With r2SCAN+rVV10, we obtain for the reaction B-N + NH3 → B-NH2 + H-N of one molecule with one B-N bond in amorphous SiBCN containing 8 atomic percent hydrogen (modeled as Si28B24N54C8H10) (at one 1.44 Å bond picked as typical, with the attacked B bonded to 2 N and 1 C, and the leaving N to 2 B and 1 Si at angles of 98° and 129° to the bond, with the molecule beside it, before it reacts) (remark: the glass is a bond-switching model) an internuclear distance r between the attacked boron and the leaving nitrogen of 1.53 Å, a B–N distance (attacked atom to the molecule's N) of 1.58 Å, a distance between the N of the molecule and the transferred H of 1.02 Å and a d(N_leaving–H_transferred) of 2.43 Å.